Within r2SCAN+SOC, Re at the Ag position in L12 AgPt3 (site fraction 1/8) is found to have an energy of substitution of -0.67 eV.